Task: estimate the r2SCAN meta-GGA result for Ga3Bi in Pm-3m.
Answer: nearest-neighbour bond length d(Ga–Bi) 3.17 Å and nearest-neighbour spacing d(Ga–Ga) 3.17 Å

Q: What does r2SCAN meta-GGA give for GaO₃Rh in R3̄?
A: The electron band mass is 0.95 m0.

Q: What does r2SCAN meta-GGA give for In₄LiMnS₈ in Cm?
A: The volume per atom is 21.9 A^3/atom.

Q: What does r2SCAN meta-GGA give for Cu₆FePd₅ in Immm?
A: The saturation magnetization is 0.31 T and the Fermi-level spin polarization is -44 %.

Task: estimate the r2SCAN+rVV10 result for CdB3O3(OH)5·H2O in P-1.
Answer: nearest-neighbour bond length d(H–O) 0.97 Å, nearest-neighbour bond length d(B–O) 1.36 Å and nearest-neighbour bond length d(Cd–O) 2.33 Å

Q: What does r2SCAN meta-GGA give for Mn₂Mo in Fd3̄m?
A: The ⟨V_Bader⟩(Mo) is 16.8 Å3 and the ⟨V_Bader⟩(Mn) is 12.2 Å3.

Task: estimate the r2SCAN meta-GGA result for AsPPt in P2₁/c.
Answer: nearest-neighbour bond length d(As–P) 2.32 Å and nearest-neighbour bond length d(Pt–P) 2.38 Å

Q: What does r2SCAN meta-GGA give for TiCo4Ga5 in P4/mmm?
A: The Ti 3d projected DOS at the Fermi level (states/eV per Ti atom) is 1.12, the Co 3d projected DOS at the Fermi level (states/eV per Co atom) is 0.60, the Ga 4s projected DOS at the Fermi level (states/eV per Ga atom) is 0.013 and the Ga 4p projected DOS at the Fermi level (states/eV per Ga atom) is 0.13.

Task: estimate the r2SCAN meta-GGA result for AuGaMgPd in Pmmm.
Answer: total DOS at the Fermi energy calculated with SOC 0.28 per eV per atom

Task: estimate the r2SCAN meta-GGA result for InRhY in Pnma.
Answer: reflection dip wavelength λ_dip 630 nm and R_min at the reflectivity dip 50 %

Q: What does r2SCAN meta-GGA give for In₃NiPt₂Sc₃ in P6̄2m?
A: The Sc 3d projected DOS at the Fermi level (states/eV per Sc atom) is 0.98, the Ni 3d projected DOS at the Fermi level (states/eV per Ni atom) is 0.61, the Pt 5d projected DOS at the Fermi level (states/eV per Pt atom) is 0.17, the In 5s projected DOS at the Fermi level (states/eV per In atom) is 0.025 and the In 5p projected DOS at the Fermi level (states/eV per In atom) is 0.65.

Q: What does r2SCAN meta-GGA give for Al₅MnPd₆ in Cmmm?
A: The nearest-neighbour bond length d(Pd–Al) is 2.61 Å and the nearest-neighbour bond length d(Mn–Pd) is 2.68 Å.

Q: What does r2SCAN meta-GGA give for CsCu3TiS4 in P21/m?
A: The energy spacing of the two uppermost valence bands is 0.00 eV.

Q: What does HSE06 hybrid DFT give for Ga₂O₇Si₂ in P2₁/c?
A: The calculated band gap E_g is 5.83 eV.

Q: What does r2SCAN shifted to the HSE06 gap give for Ba₂BiO₆Tc in I4/m?
A: The calculated absorption onset energy minus bandgap is 0.26 eV, the absorption threshold for vertical transitions at α = 10 μm⁻¹ is 2.11 eV, the absorption coefficient at 589 nm from direct transitions is 9.8 per μm and the theoretical maximum power conversion efficiency of a 0.5 μm thick solar cell from direct absorption is 26.3 %.

Task: estimate the r2SCAN+U result for Ni₃O₆Tl in C2/m.
Answer: Tl-site V_zz -38.4 ×10²¹ V/m² and electric field gradient asymmetry η at the thallium nucleus 0.50

Q: What does r2SCAN meta-GGA give for CoLa₂Mg₄Rh in Amm2?
A: The incompressibility is 51 GPa.

Task: estimate the r2SCAN meta-GGA result for AgMg₄ in I4/m.
Answer: Fermi-level density of states 0.29 per eV per atom

Task: estimate the r2SCAN meta-GGA result for Ag₄Mg₅ in P6₃/mcm.
Answer: reflectance at 450 nm 78 %, reflectance at 550 nm 81 %, reflectance at 633 nm 83 % and reflectance at 650 nm 83 %

Task: estimate the r2SCAN+rVV10 result for BiLa₆S₄ in Cmcm.
Answer: G-modulus 30.4 GPa, modulus of elasticity 79.8 GPa, Poisson ratio (ν) 0.31, D_calc 6.26 g/cc, B 70.7 GPa and Ranganathan–Ostoja-Starzewski anisotropy index 0.70

Task: estimate the r2SCAN meta-GGA result for LaPd4Ga2 in P42/mnm.
Answer: ⟨V_Bader⟩(La) 21.1 Å3, ⟨V_Bader⟩(Pd) 18.7 Å3 and ⟨V_Bader⟩(Ga) 14.2 Å3

Q: What does r2SCAN meta-GGA give for IrMg₃Pt₂ in Cmmm?
A: The imaginary part of the interband dielectric function at 0.5 eV is 56, the imaginary part of the interband dielectric function at 0.75 eV is 51, the imaginary part of the interband dielectric function at 1 eV is 45, the imaginary part of the interband dielectric function at 1.25 eV is 31, the imaginary part of the interband dielectric function at 1.5 eV is 27 and the imaginary part of the interband dielectric function at 2 eV is 18.

Q: What does r2SCAN meta-GGA give for Hf2Ni2Rh4B in I4/mmm?
A: The formation energy per atom is -0.82 eV atom⁻¹.

Q: What does r2SCAN meta-GGA give for Ag₆Zn in R3̄m?
A: The volume per atom is 16.9 A^3/atom.

Q: What does r2SCAN meta-GGA give for Y2RuIrGa in Imm2?
A: The nearest-neighbour bond length d(Ru–Ga) is 2.54 Å, the nearest-neighbour bond length d(Ir–Ga) is 2.59 Å and the nearest-neighbour bond length d(Y–Ru) is 2.95 Å.

Q: What does r2SCAN meta-GGA give for 119Sn Mössbauer spectroscopy of Ge₂O₆Sn in C2/c?
A: The Sn IS vs. CaSnO₃ or SnO₂ is 0.02 mm/s, the nuclear quadrupole splitting of Sn is 0.55 mm/s, the Sn-site V_zz is -6.34 ×10²¹ V/m² and the electric field gradient asymmetry η at the tin nucleus is 0.54.

Q: What does r2SCAN+rVV10 give for KPuSe₄ in P4/nbm?
A: The nearest-neighbour spacing d(Se–Se) is 2.40 Å, the nearest-neighbour bond length d(Pu–Se) is 3.02 Å and the nearest-neighbour bond length d(K–Se) is 3.40 Å.

Q: What does r2SCAN meta-GGA give for Au₂GaSn₈ in C2/m?
A: The nearest-neighbour bond length d(Au–Sn) is 2.79 Å, the nearest-neighbour bond length d(Ga–Sn) is 2.83 Å and the nearest-neighbour spacing d(Sn–Sn) is 3.07 Å.

Q: What does r2SCAN meta-GGA give for Cr₆LaS₈ in R3̄?
A: The formation energy per atom is -1.16 eV atom⁻¹.

Task: estimate the HSE06 hybrid DFT result for CsErHgS₃ in Cmcm (remark: 4f levels left out).
Answer: calculated band gap E_g 3.06 eV

Task: estimate the r2SCAN meta-GGA result for Pt₃Si₄ in C2/m.
Answer: average partial charge on platinum by Bader partitioning -1.53 e and average partial charge on silicon by Bader partitioning 1.15 e

Q: What does r2SCAN meta-GGA give for Ni₆Pt₂W in P1̄?
A: The Fermi-level density of states is 1.05 per eV per atom.